Relaxed structures from a DFT study of Os on Ru's site at the basal ⟨a⟩ edge dislocation in Ru (P63/mmc)

They can include metastable forms and reference structures, such as a clean host or a free molecule. Learned potentials proposed many of the starting structures, and made any amorphous part.

The defect in the dipole's cell (OsRu743), relaxed in PBEsol with the first 504 atoms held:
744
Lattice="41.8698 0 0 0.0729 25.5336 2.3305 0 0 9.3219" pbc="T T T"
Ru 9.901 5.577 0.554
Ru 4.471 1.298 0.74
Ru 15.733 1.311 0.733
Ru 7.262 1.406 0.698
Ru 10.095 1.443 0.69
Ru 12.938 1.419 0.696
Ru 4.173 5.471 0.749
Ru 16.022 5.474 0.738
Ru 7.103 5.578 0.681
Ru 13.245 5.621 0.669
Ru 21.319 1.009 0.784
Ru 40.768 1.008 0.784
Ru 1.676 1.15 0.764
Ru 18.534 1.159 0.763
Ru 24.264 5.072 0.781
Ru 37.849 5.077 0.781
Ru 21.541 5.201 0.775
Ru 40.57 5.202 0.775
Ru 1.43 5.335 0.768
Ru 18.815 5.339 0.767
Ru 8.628 3.496 1.405
Ru 11.547 3.532 1.365
Ru 0.19 3.17 1.537
Ru 20.036 3.173 1.536
Ru 2.963 3.311 1.514
Ru 17.249 3.324 1.504
Ru 5.788 3.47 1.456
Ru 14.428 3.473 1.461
Ru 25.691 7.139 1.548
Ru 28.376 7.061 1.546
Ru 33.751 7.065 1.547
Ru 36.436 7.144 1.549
Ru 28.44 11.312 1.517
Ru 31.072 11.28 1.512
Ru 33.706 11.315 1.518
Ru 25.809 11.398 1.529
Ru 36.339 11.405 1.531
Ru 23.187 11.537 1.545
Ru 38.963 11.541 1.546
Ru 23.013 7.254 1.551
Ru 39.115 7.257 1.551
Ru 20.35 7.39 1.56
Ru 41.782 7.389 1.557
Ru 2.553 7.53 1.575
Ru 17.712 7.539 1.58
Ru 5.15 7.698 1.622
Ru 15.136 7.723 1.636
Ru 20.576 11.691 1.563
Ru 41.578 11.687 1.561
Ru 2.316 11.837 1.58
Ru 17.971 11.848 1.583
Ru 4.92 11.984 1.602
Ru 15.368 11.998 1.605
Ru 7.533 12.089 1.621
Ru 10.146 12.115 1.636
Ru 12.755 12.094 1.623
Ru 20.738 16.004 1.55
Ru 41.43 16 1.55
Ru 2.19 16.139 1.56
Ru 18.112 16.15 1.561
Ru 4.835 16.262 1.568
Ru 7.493 16.35 1.574
Ru 15.468 16.273 1.569
Ru 10.153 16.38 1.577
Ru 12.812 16.356 1.575
Ru 7.663 7.888 1.708
Ru 12.62 7.874 1.74
Ru 10.159 7.818 1.769
Ru 11.422 5.6 2.842
Ru 8.68 5.588 2.918
Ru 8.665 1.425 3.028
Ru 11.523 1.447 3.008
Ru 14.332 1.374 3.049
Ru 5.598 5.536 3.048
Ru 0.287 1.079 3.105
Ru 19.927 1.083 3.104
Ru 3.072 1.224 3.084
Ru 17.135 1.235 3.081
Ru 5.876 1.366 3.051
Ru 22.904 5.135 3.109
Ru 39.209 5.138 3.109
Ru 0.062 5.268 3.103
Ru 20.179 5.269 3.102
Ru 2.804 5.402 3.094
Ru 17.424 5.408 3.087
Ru 14.637 5.551 3.055
Ru 28.409 9.181 3.082
Ru 31.069 9.156 3.08
Ru 33.728 9.185 3.083
Ru 25.753 9.265 3.088
Ru 36.386 9.271 3.089
Ru 23.11 9.389 3.096
Ru 39.031 9.393 3.096
Ru 20.483 9.535 3.108
Ru 41.662 9.532 3.106
Ru 2.405 9.682 3.123
Ru 17.877 9.694 3.126
Ru 23.251 13.691 3.074
Ru 38.906 13.695 3.076
Ru 20.646 13.848 3.094
Ru 41.514 13.845 3.095
Ru 2.259 13.991 3.11
Ru 18.035 14.002 3.112
Ru 4.883 14.128 3.126
Ru 15.413 14.139 3.127
Ru 7.516 14.218 3.138
Ru 12.781 14.225 3.141
Ru 10.149 14.255 3.145
Ru 20.871 18.149 3.099
Ru 41.309 18.143 3.099
Ru 2.106 18.274 3.105
Ru 18.208 18.285 3.106
Ru 4.784 18.389 3.108
Ru 15.529 18.399 3.109
Ru 7.47 18.469 3.11
Ru 10.157 18.503 3.111
Ru 12.845 18.476 3.11
Ru 1.918 22.499 3.104
Ru 18.419 22.509 3.104
Ru 4.67 22.621 3.091
Ru 15.664 22.633 3.09
Ru 7.418 22.709 3.08
Ru 10.166 22.745 3.076
Ru 12.916 22.717 3.08
Ru 4.992 9.849 3.151
Ru 15.295 9.866 3.158
Ru 7.577 9.971 3.202
Ru 10.145 9.992 3.228
Ru 12.716 9.982 3.209
Ru 10.095 3.496 3.707
Ru 12.965 3.523 3.729
Ru 4.374 3.387 3.818
Ru 15.847 3.402 3.819
Ru 7.219 3.535 3.766
Ru 29.757 11.286 3.844
Ru 32.388 11.289 3.843
Ru 6.004 24.78 3.836
Ru 14.339 24.794 3.835
Ru 8.776 24.852 3.818
Ru 11.563 24.857 3.816
Ru 21.42 3.101 3.875
Ru 40.679 3.101 3.876
Ru 1.574 3.241 3.858
Ru 18.645 3.248 3.851
Ru 29.719 7.038 3.877
Ru 32.407 7.041 3.877
Ru 27.032 7.095 3.877
Ru 35.094 7.098 3.878
Ru 24.351 7.192 3.88
Ru 37.776 7.198 3.88
Ru 21.679 7.32 3.885
Ru 40.451 7.322 3.884
Ru 1.236 7.458 3.894
Ru 19.028 7.463 3.896
Ru 3.858 7.61 3.922
Ru 16.419 7.627 3.931
Ru 27.124 11.348 3.852
Ru 35.023 11.35 3.854
Ru 24.496 11.463 3.868
Ru 37.652 11.47 3.869
Ru 21.881 11.614 3.884
Ru 40.271 11.614 3.884
Ru 1.012 11.762 3.901
Ru 19.273 11.769 3.903
Ru 3.618 11.914 3.922
Ru 16.671 11.926 3.925
Ru 6.225 12.043 3.942
Ru 14.065 12.057 3.946
Ru 22.046 15.927 3.871
Ru 40.121 15.926 3.873
Ru 0.873 16.07 3.886
Ru 19.427 16.079 3.886
Ru 3.511 16.205 3.895
Ru 16.792 16.215 3.895
Ru 6.163 16.311 3.901
Ru 14.141 16.321 3.902
Ru 8.823 16.374 3.906
Ru 11.482 16.376 3.906
Ru 0.649 20.329 3.881
Ru 19.677 20.339 3.882
Ru 3.369 20.455 3.876
Ru 16.955 20.466 3.876
Ru 6.086 20.557 3.871
Ru 8.803 20.618 3.868
Ru 11.521 20.618 3.868
Ru 14.239 20.567 3.871
Ru 0.451 24.524 3.873
Ru 19.899 24.53 3.872
Ru 3.228 24.663 3.855
Ru 17.116 24.674 3.852
Ru 6.408 7.809 3.983
Ru 13.884 7.835 4.021
Ru 8.841 12.116 3.961
Ru 11.449 12.112 3.962
Ru 8.9 7.882 4.086
Ru 11.399 7.853 4.086
Ru 10.269 5.571 5.209
Ru 13.051 5.58 5.301
Ru 21.319 1.009 5.445
Ru 40.768 1.008 5.445
Ru 1.677 1.151 5.426
Ru 18.533 1.158 5.423
Ru 4.471 1.296 5.399
Ru 15.732 1.314 5.398
Ru 7.263 1.408 5.362
Ru 10.099 1.441 5.35
Ru 12.938 1.415 5.354
Ru 24.264 5.072 5.442
Ru 37.85 5.078 5.442
Ru 21.542 5.2 5.436
Ru 40.57 5.203 5.437
Ru 1.424 5.335 5.429
Ru 18.805 5.34 5.428
Ru 4.2 5.466 5.408
Ru 16.055 5.485 5.403
Ru 6.974 5.611 5.356
Ru 27.08 9.217 5.416
Ru 29.738 9.161 5.411
Ru 32.398 9.161 5.412
Ru 35.058 9.222 5.416
Ru 24.429 9.324 5.422
Ru 37.711 9.328 5.423
Ru 21.794 9.461 5.431
Ru 40.349 9.462 5.431
Ru 1.101 9.605 5.444
Ru 19.177 9.613 5.447
Ru 21.949 13.77 5.415
Ru 40.21 13.77 5.416
Ru 0.951 13.918 5.433
Ru 19.341 13.926 5.434
Ru 3.57 14.062 5.449
Ru 0.77 18.21 5.434
Ru 19.542 18.219 5.433
Ru 3.444 18.335 5.437
Ru 16.87 18.346 5.438
Ru 6.126 18.435 5.439
Ru 14.188 18.442 5.44
Ru 8.813 18.493 5.441
Ru 11.502 18.498 5.441
Ru 0.54 22.431 5.442
Ru 19.799 22.439 5.442
Ru 3.295 22.563 5.428
Ru 17.041 22.574 5.428
Ru 6.044 22.671 5.416
Ru 8.793 22.734 5.408
Ru 11.54 22.739 5.406
Ru 14.29 22.681 5.415
Ru 3.703 9.761 5.466
Ru 16.585 9.782 5.469
Ru 6.28 9.925 5.505
Ru 14.003 9.938 5.516
Ru 16.725 14.076 5.45
Ru 6.198 14.183 5.463
Ru 8.833 14.246 5.474
Ru 14.098 14.19 5.466
Ru 11.465 14.251 5.474
Ru 8.864 9.995 5.552
Ru 11.425 9.997 5.553
Ru 8.654 3.524 6.037
Ru 5.778 3.46 6.131
Ru 11.563 3.492 6.06
Ru 14.411 3.491 6.104
Ru 10.173 24.868 6.145
Ru 0.189 3.17 6.199
Ru 20.034 3.174 6.195
Ru 2.968 3.313 6.171
Ru 17.253 3.323 6.17
Ru 25.691 7.139 6.209
Ru 28.375 7.061 6.207
Ru 33.75 7.065 6.208
Ru 36.436 7.144 6.209
Ru 23.013 7.254 6.212
Ru 39.115 7.258 6.212
Ru 20.35 7.39 6.219
Ru 41.782 7.389 6.219
Ru 2.556 7.528 6.234
Ru 17.717 7.541 6.242
Ru 28.44 11.312 6.177
Ru 31.072 11.28 6.172
Ru 33.706 11.316 6.179
Ru 25.809 11.4 6.19
Ru 36.338 11.404 6.192
Ru 23.187 11.538 6.206
Ru 38.963 11.541 6.207
Ru 20.576 11.691 6.224
Ru 41.578 11.687 6.222
Ru 2.316 11.837 6.241
Ru 17.971 11.849 6.244
Ru 20.739 16.005 6.21
Ru 41.43 15.999 6.211
Ru 2.19 16.139 6.221
Ru 18.112 16.15 6.222
Ru 4.835 16.262 6.229
Ru 7.493 16.349 6.235
Ru 15.468 16.273 6.23
Ru 10.152 16.38 6.238
Ru 12.812 16.356 6.235
Ru 2.01 20.394 6.209
Ru 18.316 20.404 6.209
Ru 4.727 20.509 6.204
Ru 15.597 20.52 6.204
Ru 7.445 20.594 6.2
Ru 10.162 20.626 6.198
Ru 12.879 20.6 6.2
Ru 1.84 24.595 6.194
Ru 18.507 24.604 6.193
Ru 4.617 24.726 6.174
Ru 15.727 24.736 6.174
Ru 7.388 24.823 6.159
Ru 12.949 24.831 6.153
Ru 5.148 7.696 6.282
Ru 15.139 7.734 6.302
Ru 4.92 11.984 6.263
Ru 15.369 11.998 6.266
Ru 7.533 12.088 6.28
Ru 10.145 12.115 6.297
Ru 12.755 12.094 6.286
Ru 10.139 7.82 6.431
Ru 7.669 7.877 6.381
Ru 12.633 7.89 6.387
Ru 8.727 5.606 7.514
Ru 11.46 5.591 7.553
Ru 3.073 1.223 7.745
Ru 17.135 1.237 7.741
Ru 5.872 1.363 7.715
Ru 8.673 1.441 7.674
Ru 11.529 1.432 7.689
Ru 14.325 1.382 7.705
Ru 5.578 5.539 7.727
Ru 14.614 5.551 7.693
Ru 28.409 9.181 7.743
Ru 31.068 9.156 7.74
Ru 33.728 9.184 7.744
Ru 25.753 9.266 7.749
Ru 23.251 13.691 7.735
Ru 38.906 13.695 7.737
Ru 7.418 22.709 7.742
Ru 10.167 22.744 7.737
Ru 12.915 22.716 7.74
Ru 0.286 1.079 7.766
Ru 19.926 1.083 7.765
Ru 22.904 5.135 7.77
Ru 39.209 5.138 7.77
Ru 0.06 5.268 7.764
Ru 20.178 5.269 7.763
Ru 2.807 5.401 7.752
Ru 17.427 5.41 7.752
Ru 36.386 9.271 7.75
Ru 23.109 9.389 7.757
Ru 39.031 9.393 7.757
Ru 20.483 9.535 7.768
Ru 41.662 9.532 7.768
Ru 2.405 9.682 7.783
Ru 17.878 9.694 7.788
Ru 4.992 9.846 7.812
Ru 15.296 9.871 7.82
Ru 20.646 13.849 7.755
Ru 41.515 13.844 7.756
Ru 2.259 13.991 7.771
Ru 18.035 14.002 7.772
Ru 4.883 14.127 7.786
Ru 15.413 14.14 7.789
Ru 7.516 14.219 7.8
Ru 12.781 14.225 7.801
Ru 10.149 14.255 7.806
Ru 20.871 18.149 7.758
Ru 41.309 18.143 7.761
Ru 2.105 18.275 7.767
Ru 18.207 18.285 7.767
Ru 4.785 18.389 7.769
Ru 15.53 18.399 7.77
Ru 7.469 18.47 7.771
Ru 10.158 18.503 7.772
Ru 12.845 18.476 7.771
Ru 1.919 22.499 7.765
Ru 18.419 22.508 7.765
Ru 4.671 22.622 7.751
Ru 15.664 22.633 7.752
Ru 7.572 9.978 7.861
Ru 10.147 9.992 7.889
Ru 12.711 9.979 7.872
Ru 7.233 3.523 8.403
Ru 10.09 3.501 8.373
Ru 12.978 3.547 8.415
Ru 21.419 3.101 8.536
Ru 40.678 3.101 8.538
Ru 1.576 3.241 8.517
Ru 18.647 3.249 8.515
Ru 4.365 3.387 8.488
Ru 15.836 3.402 8.469
Ru 29.719 7.039 8.538
Ru 32.407 7.04 8.538
Ru 27.032 7.094 8.539
Ru 35.094 7.1 8.539
Ru 24.351 7.193 8.541
Ru 37.776 7.197 8.541
Ru 21.679 7.32 8.545
Ru 40.451 7.322 8.545
Ru 27.124 11.346 8.514
Ru 29.757 11.287 8.504
Ru 32.388 11.287 8.505
Ru 35.023 11.352 8.515
Ru 24.496 11.464 8.529
Ru 37.652 11.469 8.53
Ru 21.881 11.613 8.545
Ru 40.271 11.614 8.545
Ru 22.045 15.927 8.533
Ru 40.12 15.926 8.534
Ru 0.873 16.071 8.547
Ru 19.428 16.078 8.547
Ru 0.649 20.33 8.542
Ru 19.678 20.338 8.543
Ru 3.37 20.455 8.537
Ru 16.956 20.466 8.537
Ru 6.086 20.557 8.532
Ru 8.803 20.615 8.529
Ru 11.521 20.622 8.529
Ru 14.238 20.566 8.532
Ru 0.45 24.524 8.534
Ru 19.899 24.531 8.533
Ru 3.229 24.663 8.515
Ru 17.116 24.675 8.513
Ru 6.003 24.781 8.498
Ru 8.778 24.85 8.479
Ru 14.338 24.793 8.495
Ru 11.565 24.858 8.479
Ru 1.237 7.458 8.554
Ru 19.03 7.463 8.559
Ru 3.858 7.607 8.583
Ru 16.42 7.631 8.595
Ru 1.012 11.762 8.562
Ru 19.273 11.769 8.564
Ru 3.618 11.912 8.583
Ru 16.671 11.928 8.587
Ru 6.224 12.047 8.604
Ru 8.841 12.112 8.62
Ru 11.449 12.118 8.625
Ru 14.064 12.053 8.607
Ru 3.511 16.204 8.556
Ru 16.792 16.216 8.557
Ru 6.163 16.312 8.562
Ru 14.141 16.32 8.564
Ru 8.823 16.373 8.567
Ru 11.483 16.377 8.567
Ru 6.411 7.811 8.66
Ru 13.888 7.837 8.66
Ru 8.905 7.877 8.739
Ru 11.405 7.865 8.753
Ru 27.08 9.218 10.076
Ru 29.738 9.159 10.072
Ru 32.398 9.162 10.073
Ru 35.058 9.221 10.077
Ru 24.429 9.323 10.083
Ru 37.71 9.328 10.084
Ru 21.794 9.461 10.093
Ru 40.349 9.461 10.092
Ru 1.102 9.605 10.105
Ru 19.177 9.613 10.107
Ru 3.701 9.763 10.126
Ru 16.581 9.779 10.133
Ru 21.949 13.771 10.076
Ru 40.21 13.77 10.077
Ru 0.951 13.918 10.094
Ru 19.341 13.926 10.095
Ru 3.57 14.063 10.11
Ru 16.725 14.075 10.112
Ru 6.198 14.181 10.124
Ru 8.833 14.248 10.134
Ru 11.465 14.249 10.136
Ru 14.098 14.192 10.126
Ru 0.77 18.21 10.094
Ru 19.542 18.219 10.095
Ru 3.444 18.335 10.098
Ru 16.87 18.346 10.099
Ru 6.126 18.434 10.101
Ru 14.188 18.444 10.101
Ru 8.813 18.495 10.102
Ru 11.502 18.497 10.102
Ru 0.54 22.431 10.102
Ru 19.8 22.439 10.104
Ru 3.295 22.563 10.089
Ru 17.041 22.575 10.089
Ru 6.044 22.671 10.077
Ru 8.793 22.735 10.068
Ru 11.541 22.739 10.069
Ru 14.289 22.68 10.076
Ru 6.283 9.923 10.167
Ru 14.004 9.938 10.177
Ru 8.863 10.001 10.21
Ru 11.424 9.991 10.218
Ru 4.617 24.724 10.837
Ru 15.725 24.739 10.833
Ru 7.392 24.823 10.816
Ru 12.953 24.833 10.817
Ru 10.167 24.869 10.807
Ru 2.01 20.394 10.87
Ru 18.316 20.404 10.87
Ru 4.728 20.509 10.865
Ru 15.597 20.52 10.865
Ru 7.445 20.593 10.861
Ru 10.162 20.626 10.859
Ru 12.88 20.6 10.861
Ru 1.84 24.595 10.855
Ru 18.506 24.604 10.854
Ru 26.885 0.743 0.82
Ru 29.658 0.67 0.831
Ru 32.442 0.676 0.83
Ru 35.214 0.752 0.816
Ru 24.103 0.867 0.801
Ru 37.992 0.873 0.799
Ru 29.699 4.912 0.786
Ru 32.416 4.917 0.786
Ru 26.983 4.97 0.784
Ru 35.133 4.976 0.784
Ru 31.073 15.533 1.437
Ru 31.063 7.033 1.546
Ru 28.509 15.554 1.455
Ru 33.65 15.555 1.466
Ru 25.928 15.672 1.502
Ru 36.225 15.694 1.508
Ru 23.344 15.846 1.533
Ru 38.816 15.851 1.536
Ru 28.307 2.817 1.574
Ru 31.053 2.787 1.575
Ru 33.8 2.823 1.571
Ru 25.556 2.905 1.563
Ru 36.548 2.912 1.563
Ru 22.8 3.031 1.551
Ru 39.301 3.035 1.552
Ru 31.08 17.672 2.901
Ru 28.465 13.443 3.036
Ru 31.077 13.41 3.025
Ru 33.69 13.447 3.041
Ru 28.589 17.641 2.956
Ru 33.55 17.661 2.964
Ru 26.085 17.806 3.019
Ru 36.071 17.841 3.037
Ru 25.492 0.802 3.139
Ru 36.603 0.809 3.138
Ru 22.711 0.936 3.123
Ru 39.38 0.94 3.121
Ru 28.341 4.936 3.116
Ru 31.058 4.907 3.117
Ru 33.774 4.94 3.115
Ru 25.623 5.017 3.113
Ru 36.492 5.023 3.113
Ru 25.852 13.538 3.053
Ru 36.302 13.548 3.055
Ru 23.504 18 3.077
Ru 38.666 18.005 3.084
Ru 23.961 22.217 3.142
Ru 38.259 22.221 3.14
Ru 21.184 22.366 3.122
Ru 41.032 22.363 3.118
Ru 28.274 0.699 3.157
Ru 31.047 0.663 3.164
Ru 33.831 0.707 3.15
Ru 29.672 22.011 3.233
Ru 26.808 22.058 3.215
Ru 35.449 22.085 3.184
Ru 32.566 21.961 3.254
Ru 29.797 15.533 3.772
Ru 32.357 15.535 3.774
Ru 27.216 15.595 3.81
Ru 34.942 15.608 3.82
Ru 29.68 2.793 3.907
Ru 32.426 2.797 3.905
Ru 26.931 2.854 3.898
Ru 35.174 2.862 3.897
Ru 24.179 2.965 3.888
Ru 37.924 2.971 3.888
Ru 24.636 15.759 3.851
Ru 37.518 15.774 3.853
Ru 25.155 20.054 3.905
Ru 37.031 20.069 3.901
Ru 22.413 20.201 3.89
Ru 39.799 20.198 3.889
Ru 33.946 24.11 3.944
Ru 25.484 24.227 3.915
Ru 36.753 24.242 3.913
Ru 22.686 24.382 3.892
Ru 39.543 24.383 3.89
Ru 34.256 19.929 3.972
Ru 28.171 19.961 4.022
Ru 28.296 24.106 3.955
Ru 31.126 24.09 3.952
Ru 30.946 19.924 4.099
Ru 32.318 17.64 5.247
Ru 27.34 17.704 5.3
Ru 29.826 17.66 5.252
Ru 34.811 17.729 5.34
Ru 29.699 4.915 5.448
Ru 32.416 4.914 5.447
Ru 26.982 4.97 5.445
Ru 35.132 4.976 5.445
Ru 29.77 13.422 5.36
Ru 32.382 13.418 5.36
Ru 27.156 13.479 5.376
Ru 34.997 13.491 5.379
Ru 24.551 13.614 5.395
Ru 37.604 13.62 5.397
Ru 24.803 17.917 5.391
Ru 37.364 17.926 5.398
Ru 22.194 18.077 5.423
Ru 39.985 18.075 5.425
Ru 26.88 0.744 5.477
Ru 29.663 0.673 5.495
Ru 32.44 0.677 5.491
Ru 35.218 0.756 5.473
Ru 24.103 0.865 5.463
Ru 37.992 0.872 5.46
Ru 34.013 21.996 5.547
Ru 25.363 22.14 5.489
Ru 36.859 22.152 5.489
Ru 22.572 22.292 5.465
Ru 39.648 22.292 5.458
Ru 28.247 22.01 5.586
Ru 31.126 22.032 5.575
Ru 28.503 15.55 6.118
Ru 31.077 15.533 6.1
Ru 33.646 15.561 6.126
Ru 28.306 2.817 6.233
Ru 31.054 2.786 6.237
Ru 33.8 2.824 6.233
Ru 25.556 2.905 6.225
Ru 36.549 2.913 6.223
Ru 22.8 3.031 6.212
Ru 39.301 3.035 6.213
Ru 31.063 7.031 6.207
Ru 25.925 15.675 6.166
Ru 36.231 15.687 6.172
Ru 23.345 15.846 6.194
Ru 38.816 15.852 6.196
Ru 23.794 20.132 6.23
Ru 38.417 20.132 6.223
Ru 21.037 20.27 6.216
Ru 41.161 20.263 6.215
Ru 24.083 24.306 6.234
Ru 38.151 24.313 6.231
Ru 21.291 24.456 6.212
Ru 40.933 24.454 6.212
Ru 26.543 19.98 6.255
Ru 35.667 19.992 6.26
Ru 29.706 24.078 6.303
Ru 32.55 24.102 6.278
Ru 26.884 24.163 6.259
Ru 35.352 24.17 6.256
Ru 29.801 19.937 6.442
Ru 32.521 19.953 6.363
Ru 28.601 17.663 7.582
Ru 31.055 17.685 7.567
Ru 33.553 17.652 7.613
Ru 28.464 13.44 7.698
Ru 31.075 13.417 7.688
Ru 33.689 13.442 7.7
Ru 25.853 13.543 7.716
Ru 36.3 13.553 7.719
Ru 26.086 17.822 7.696
Ru 36.068 17.842 7.707
Ru 23.509 18.001 7.741
Ru 38.667 18.002 7.745
Ru 28.268 0.699 7.815
Ru 31.054 0.662 7.823
Ru 33.827 0.709 7.816
Ru 25.494 0.8 7.803
Ru 36.605 0.811 7.798
Ru 22.711 0.937 7.784
Ru 39.38 0.94 7.783
Ru 28.341 4.934 7.777
Ru 31.058 4.91 7.778
Ru 33.774 4.938 7.777
Ru 25.623 5.017 7.774
Ru 36.491 5.024 7.773
Ru 26.78 22.067 7.84
Ru 35.447 22.07 7.843
Ru 23.968 22.217 7.812
Ru 38.26 22.224 7.8
Ru 21.18 22.367 7.78
Ru 41.031 22.362 7.779
Ru 29.683 21.988 7.945
Ru 32.595 22.033 7.9
Ru 29.791 15.537 8.431
Ru 32.36 15.531 8.44
Ru 24.179 2.965 8.549
Ru 37.924 2.971 8.549
Ru 27.217 15.604 8.471
Ru 34.935 15.619 8.481
Ru 24.64 15.763 8.511
Ru 37.519 15.772 8.517
Ru 39.792 20.197 8.548
Ru 29.68 2.792 8.566
Ru 32.426 2.796 8.566
Ru 26.932 2.855 8.561
Ru 35.174 2.862 8.559
Ru 27.951 19.919 8.633
Ru 34.138 19.968 8.614
Ru 25.191 20.067 8.578
Ru 37.055 20.066 8.569
Ru 22.402 20.2 8.55
Ru 28.284 24.12 8.602
Ru 31.127 24.062 8.634
Ru 33.962 24.136 8.6
Ru 25.484 24.23 8.579
Ru 36.753 24.241 8.571
Ru 22.684 24.381 8.552
Ru 39.544 24.384 8.552
Ru 31.349 19.931 8.746
Ru 29.839 17.665 9.896
Ru 32.29 17.655 9.917
Ru 29.772 13.416 10.018
Ru 32.381 13.422 10.023
Ru 27.157 13.483 10.036
Ru 34.997 13.487 10.038
Ru 27.338 17.706 9.994
Ru 34.8 17.74 9.992
Ru 24.807 17.914 10.049
Ru 24.551 13.612 10.055
Ru 37.602 13.623 10.059
Ru 37.357 17.932 10.06
Ru 22.191 18.076 10.081
Ru 39.983 18.073 10.085
Ru 36.864 22.149 10.149
Ru 22.568 22.293 10.121
Ru 39.648 22.294 10.119
Ru 28.216 22.016 10.193
Ru 34.023 22.041 10.201
Ru 25.378 22.136 10.169
Os 31.133 21.962 10.274
Ru 26.645 20.005 10.946
Ru 35.615 20.013 10.908
Ru 23.772 20.128 10.887
Ru 38.432 20.132 10.887
Ru 21.042 20.27 10.877
Ru 41.159 20.263 10.876
Ru 29.701 24.089 10.94
Ru 26.889 24.159 10.928
Ru 35.356 24.179 10.918
Ru 24.081 24.304 10.894
Ru 38.151 24.313 10.891
Ru 21.292 24.457 10.874
Ru 40.933 24.455 10.873
Ru 29.449 19.921 11.037
Ru 32.82 19.909 11.019
Ru 32.541 24.075 10.955
